{"formula": "Np2O2S", "sg": "No. 164", "xc": "r2SCAN", "m_e* in the ab plane [m_0]": 1.9, "effective electron mass in the c direction [m_0]": 4.2}
{"formula": "Sn2RbCs2F7", "sg": "No. 12", "xc": "r2SCAN", "electron m* at 6° relative to [10−1] [m_0]": 0.72, "electron effective mass along [010] [m_0]": 0.83, "m_n* at 22° to the bc-plane normal [m_0]": 0.91}